Simulation summary

crystal, symmetry, theory, remark, electron band mass [m_0]
orthorhombic OsTeSe, Pmn2_1, r2SCAN, -, 0.42
tetragonal Ca3PbS4, P4/mmm, mBJ, -, 0.25
tetragonal La2ZnO4, I4/mmm, PBEsol, -, 0.32
tetragonal NaAg2Cl3, I4/mmm, MS0, -, 0.33
triclinic BeCu2SnSeS3, P1, PBEsol+D3(BJ), -, 0.12
monoclinic InGaSSe2, Cc, PBEsol, -, 0.14
orthorhombic ordered Hg0.5Zn0.5S, Pmn2_1, LDA, -, 0.08
Li2ZnSnTe4, I-42m, PBEsol+D3(BJ), doubtful, 0.22
tetragonal Ba2MgS2Cl2, I4/mmm, rev-vdW-DF2, -, 0.44
trigonal Rb2NaTa3O9, P-3m1, optB86b-vdW, -, 0.40
rhombohedral CaMgTe2, R-3m, GLLB-SC, -, 0.35
monoclinic CaPbHfZrO6, Cm, r2SCAN, -, 0.55